Q: What does DFT-r2SCAN give for BeGa2Se4 (I-4)?
A: The magnetization M is 0.00 Bohr magnetons per atom.

Q: What does RPBE give for the Ir1 Re1 Rh2 (0001) surface (P6₃/mmc)?
A: The DFT-RPBE adsorption energy E_ads of N is -0.10 eV, the DFT-RPBE adsorption energy E_ads of O is 0.58 eV and the DFT-RPBE ΔΔE_ads(N − O) is -0.67 eV.